DFT results

With r2SCAN, we obtain for O at the Σ3 (112)[1-10] symmetric tilt grain boundary in fcc Cu (one solute atom per 0.63 nm²) (remark: not checked against measurements) an E$_{FS}$^seg (interstitial site in bulk Cu, solute unmoved by the cleavage, negative = binding) of -1.97 eV. With scalar-relativistic ωB97M-V, we obtain for the Ne–I pair (neutral atoms, isolated) (lowest electronic state found, head-on collision, by centre-of-mass energy) (remark: not checked against measurements) a turning-point distance for a collision energy of 1000 eV of 0.505 Å and a turning-point distance for a collision energy of 3000 eV of 0.3356 Å. With RPBE at r2SCAN's lattice, we obtain for C on Si's site next to Sb on Si's site in diamond cubic Si in Fd-3m (charge -1, Cs but nearly C3v symmetry, local vibrational mode: the highest of 2) a harmonic vibrational frequency (64-site supercell, single k-point) of 763 cm^-1. With r2SCAN on r2SCAN+rVV10 geometries, we obtain for a surface Al atom (bonded to F and 4 O, and to C of the adsorbate; 1.8 Å below the adsorbate-free surface's top heavy atom) beside intact adsorbed CO on amorphous Al2O3 with 7.2 F per nm² (coverage 0.90 per nm²) (remark: one small patch, and a learned potential made the glass; the surface is metastable, as it has a lower form) an atoms-in-molecules (AIM) charge on Al in the ground state of 2.52 e and a QTAIM charge of Al in the presence of the core hole, including the hole's charge of 2.96 e. Calculations on CHCCH(ads) → CHC(ads) + CH(ads) on Ir(111) with RPBE//rev-vdW-DF2 (remark: not checked against measurements) yield a reaction energy relative to isolated adsorbed species, without coadsorbate interactions of -0.09 eV. With ωB97M-V/SMD//B3LYP-D4, we obtain for the second transition state in the aqueous cleavage of the Si-O bond of Si(OH)3-OSiF3 (a cluster model of SiO2) by water (helped by H3PO4) (3 further explicit waters, etchant at 1 mol/L, associative path; at this point: H transfer) a WBI of the Si–O bond to the leaving group of 0.50, an intrinsic atomic orbital partial charge on the central silicon atom of 1.88 e and a partial charge on the leaving oxygen from intrinsic atomic orbital analysis of -1.03 e. Calculations on a free-standing (111) slab, 0.23 nm thick, of AlTi in P4/mmm (indices of the four-atom cell, 1 atomic layer, 300 K, current along [11-2]) with PBEsol on rescaled r2SCAN geometries (remark: not checked against measurements) yield a ballistic conductance per unit width at E − E$_{F}$ = -0.2 eV of 2.77 G₀/nm, a ballistic conductance per unit width at E − E$_{F}$ = -0.1 eV of 2.34 G₀/nm, a ballistic conductance per unit width at E − E$_{F}$ = +0.1 eV of 2.83 G₀/nm and a ballistic conductance per unit width at E − E$_{F}$ = +0.2 eV of 3.13 G₀/nm. Calculations on the reaction HF(g) → F(surface) + 1/2 H2(g) on F-decorated MoS$_{2}$ single layer, 11.5 F adatoms per nm² (1.40 nm² cell) with rev-vdW-DF2//r2SCAN+rVV10 (remark: not checked against measurements; a rebuilt layer, which a real surface needn't reach; its electronic state is in doubt) yield an average ΔE of reaction over the coverage range from zero to the present coverage of 0.82 eV. Calculations on Ru substituting for B ($\mathrm{Ru_{B}}$) in cubic BAs in F$\bar{4}$3m (in the growth that favours it most, with chemical potentials relative to the elements of -1.35 eV for Ru and -0.24 eV for B) with r2SCAN with HSE06 band edges (remark: not checked against measurements) yield a defect formation energy at the valence band maximum (q = +1) of 2.95 eV, a defect formation energy at the valence band maximum (q = 0) of 3.95 eV, a defect formation energy at the valence band maximum (q = -1) of 5.51 eV, a defect formation energy at the valence band maximum (q = -2) of 8.05 eV and a formation energy for E$_{F}$ in the middle of the band gap of 3.86 eV. With ωB97M-V/C-PCM//B3LYP-D4, we obtain for the aqueous-phase H$_{2}$O$_{2}$ oxidation of the Si(OH)$_{3}$-SiH$_{3}$ cluster model of Si at its Si-Si bond (4 further explicit waters, etchant at 1 mol/L, an alternative to the lowest path found, multistep oxidation) (remark: this method missed its lab check) an activation free energy at 25 °C (largest rise from the reactants or any earlier minimum) of 96.3 kJ mol⁻¹. Calculations on Co_Ni at the Σ5(310)[001] STGB in NiAl (CsCl structure) (1.29 solute atoms per nm²) with r2SCAN (remark: not checked against measurements; the solute's site lies off the boundary plane) yield a segregation energy at the most favorable site relative to the corresponding bulk NiAl site, negative if segregating of -0.02 eV. Calculations on the gas-phase dissociative electron attachment e⁻ + Si(NMe2)3(OMe) → Si(NMe2)2(OMe)⁻ + NMe2 with r2SCAN-D4//ωB97X-D3(BJ) (remark: not checked against measurements) yield a reaction threshold energy from thermochemistry at 0 K of 2.97 eV. With r2SCAN + T-matrix and Boltzmann transport, we obtain for a B interstitial ($\mathrm{B_{i}}$) in 3C-SiC in F$\bar{4}$3m (charge +1, no free-carrier scattering, 1e20 defects/cm³) (remark: this method missed its lab check on dopants that give free carriers; the defect's scattering is probably a little low; may not be converged in the phonon mesh) a lattice thermal conductivity (T = 300 K, boundary mean free path Λ$_{b}$ = 20 nm) of 29.1 W/(m·K), a lattice thermal conductivity (T = 300 K, boundary mean free path Λ$_{b}$ = 100 nm) of 66.3 W/(m·K) and a lattice thermal conductivity (T = 300 K, boundary mean free path Λ$_{b}$ = 1000 nm) of 138 W/(m·K). Calculations on the aqueous conversion of [Cu(CH3S)(H2O)4]⁺ (square pyramidal, doublet, ligand bound by 1 thiol S) to [Cu(CH3S)(H2O)5]⁺ (octahedral, doublet, ligand bound by 1 thiol S) (balanced by liquid water; ligand, in any protonation state: methanethiolate) with ωB97M-V/SMD//B3LYP-D4 with no outer waters (remark: not checked against measurements) yield a standard Gibbs energy change at 25 °C of 5.3 kJ mol⁻¹. With transition-state theory on r2SCAN+rVV10, we obtain for the reaction O-[C3H9Si]* + Hf(MeCp)2Me2 → O-Hf(MeCp)2Me* + [C3H9Si]Me (Hf(MeCp)2Me2 = dimethylbis(methylcyclopentadienyl)hafnium) at a full inhibitor layer of (dimethylamino)trimethylsilane (bound by SiMe3(NMe2) + H* → SiC3H9* + C2H7N; 2.5 per nm²), less one molecule per cell, on amorphous HfO$_{2}$ film surface with an areal OH density of 6.7/nm² (1.19 nm² cell, gas at 10 Pa) (remark: not checked against measurements; a higher saddle may lie on the way; an unconfirmed saddle; one patch of a glass that a learned potential made; with estimated vibrations) a log10 of the net turnover frequency in s⁻¹ at 150 °C, neglecting competing reactions of -31.3, a log10 of the net turnover frequency in s⁻¹ at 250 °C, neglecting competing reactions of -25.9 and a log10 of the net turnover frequency in s⁻¹ at 350 °C, neglecting competing reactions of -22.2. With ωB97M-V//ωB97X-D3(BJ), we obtain for F atom loss from gas-phase CF$_{2}$⁻ to give CF⁻ (remark: not checked against measurements) a dissociation energy (T = 0 K) of 5.07 eV. With r2SCAN + T-matrix and Boltzmann transport, we obtain for the oxygen monovacancy (V_O) in GaInZnO$_{4}$ in R3m (ordered model, (1 Ga + 3 Zn)-coordinated O site, charge +2, no free-carrier scattering, 1e20 defects/cm³, averaged over directions) (remark: this method missed its lab check on dopants that give free carriers; the defect's scattering is probably a little low; the real, disordered material conducts heat much less well; a lower structure may have been missed; this charge state may not be the stable one) a phonon thermal conductivity at 200 K of 28.7 W/(m·K), a phonon thermal conductivity at 400 K of 13.7 W/(m·K) and a phonon thermal conductivity at 600 K of 9.19 W/(m·K). With r2SCAN on r2SCAN+rVV10 geometries, we obtain for a surface Ru atom (bonded to 9 Ru, and to Cl of the adsorbate; level with the adsorbate-free surface's top heavy atom) beside intact adsorbed HCl on bare (0001)-oriented ruthenium surface (coverage 0.99 per nm²) (remark: at best metastable, as a reacted form is lower) an atoms-in-molecules (AIM) charge on Ru in the ground state of 0.03 e and a QTAIM charge of Ru in the presence of the core hole, including the hole's charge of -0.24 e. Calculations on the reaction Ru(CO)3(tmm·H)* + H2 → RuH(CO)3* + tmm·H2 on amorphous TiO$_{2}$ at a coverage of 4.1 OH/nm² after conversion of one O-H* site to O-Ru(CO)$_{3}$(tmm·H)* by Ru(tmm)(CO)$_{3}$ with no gaseous byproduct (1.46 nm² cell, gas at 10 Pa) with transition-state theory on r2SCAN+rVV10 (remark: not checked against measurements; one patch of a glass that a learned potential made; with estimated vibrations) yield a log10(A / s⁻¹) for the reaction from the adsorbed state at 250 °C of 11.8 and a decadic logarithm of the rate coefficient in s⁻¹ for reaction out of the adsorbed state at 250 °C of -0.3. Calculations on Cl-doped Σ13 (510)[001] symmetric tilt grain boundary in bcc Mo (one solute atom per 0.76 nm²) with PBEsol (remark: only its sign in r2SCAN was checked against measurements) yield a Δ(2γ_int) per solute atom in the Rice-Wang model, solute at its most stable site on either fracture surface (negative = embrittling) of -3.67 eV. With r2SCAN, we obtain for AgYSi in P$\bar{6}$2m (r2SCAN structure) a ⟨v$_{F}$⟩ of 3.43 ×10⁵ m/s. Calculations on Sb on In's site in zinc-blende InAs in F-43m (charge +2, no free-carrier scattering, 1e20 defects/cm³) with HSE06 (partly with r2SCAN force constants) + T-matrix and Boltzmann transport (remark: the same calculation in r2SCAN missed its lab check on dopants that give free carriers) yield a lattice thermal conductivity at room temperature with defect scattering from the mass difference only of 27.2 W/(m·K). With r2SCAN-D4//PBE0-D3(BJ), we obtain for the gas-phase reaction iPr-dad → CH3CH(CH3)NCHCHNH + CH3CHCH2 (iPr-dad: 1,4-diisopropyl-1,4-diazabutadiene) (remark: not checked against measurements) a molar enthalpy of reaction at 298 K of 98.4 kJ mol⁻¹. With HSE06-D3(BJ)//r2SCAN+rVV10, we obtain for the reaction Al(CH3)3(g) → Al(CH3)2* + CH3* (dissociative adsorption; Al(CH3)2 goes to the P atom and CH3 to the Ga atom) at two bonded surface atoms (bare Ga and bare P) on clean GaP(110) (1.25 nm² cell) (remark: not checked against measurements) a reactant adsorption energy (negative if bound) of -1.47 eV and a ΔE$_{rxn}$ (separated reactants → product) of -1.73 eV.